Computed values

Compound & Space group & Case & Functional & Remark & Result \\
\hline
Sc2PAs & P63/mmc & neutral Sc vacancy, 32-atom cell & r²SCAN & - & avg. 1NN radial relaxation around the defect (+ outward, − inward) 0.039 Å; maximum host-atom displacement 0.068 Å \\
Mg$_6$AuBi$_2$ intermetallic & P$\bar{6}$2m & neutral Bi$_\text{Mg}$ (10-fold site), 27-atom cell, μ$_i$ = μ$_i$(pure element) & r2SCAN+SOC & doubtful: it includes the strain energy of another functional's geometry & formation enthalpy 1.6 eV \\
TiPd$_8$ intermetallic & I4/mmm & (001)-oriented surface, 3.9 Å thick film & PBEsol & - & WF 5.0 eV \\
Ti$_3$Mo$_2$Co intermetallic & P4/mmm & (110)-oriented surface, 8.7 Å thick film & PBEsol & - & net magnetization 0.0 μ_B/atom \\
Ga$_2$Se$_5$ (gallium selenide) & I4/m & Sn$_\text{Ga}$, on 1 of 8 sublattice sites & r2SCAN+D3(BJ) & - & total magnetization of the cell 0.999 μ_B; maximum local spin moment 0.148 μ_B \\
AlB2-type NbB2 & P6/mmm & Ni substituting for Nb, 1 in 8 & PET-OMat-S (machine-learned potential) & - & ΔE$_{sub}$ 2.1 eV \\
LaF$_2$I & R$\bar{3}$m & neutral Vac$_\text{I}$, 32-atom host supercell & LDA & - & total magnetization of the cell 1 μ_B; maximum local spin moment 0.341 μ_B \\
Mo$_8$Rh$_4$Al$_3$Ni intermetallic & I4/mmm & - & HSE06 & doubtful: it includes the strain energy of another functional's geometry & ΔH$_{mix}$ relative to Mo$_2$RhAl (P4/mmm) and Mo$_2$RhNi (P4/mmm) -10.73 meV atom⁻¹ \\
BiAu$_2$Ag$_2$In$_2$Sb & Amm2 & - & optB88-vdW & - & density of states N(E) averaged over approximately E$_F$ ± 0.4 eV 0.395 states/eV per atom \\
mercury selenide & Pnma & nanosheet, 1L & rVV10 & - & harmonic mean of the directional hole effective masses 0.309 m_e \\
Sr$_2$Ag$_4$SnGe$_3$ (strontium silver tin germanide) & C222 & Pb$_\text{Ag}$ (site 1 of 3), on 1 of 12 sublattice sites & HSE06 & - & density of states N(E) averaged over approximately E$_F$ ± 0.4 eV 0.313 states/eV per atom \\
Sc$_2$Pd$_3$Sn$_2$ intermetallic & R3m & (11$\bar{2}$0)-oriented surface, 11.3 Å thick film & PBEsol & - & surface formation energy 1.3 J/m2 \\